{"formula": "Co(PF3)4 on Co/Si-terminated CoSi2(110)", "xc": "rev-vdW-DF2", "remark": "this method missed its lab check; some starts fell apart, so it may be short-lived", "formation energy (against Co(s), HF(g), PH3(g) and H2(g)) [eV]": -7.65}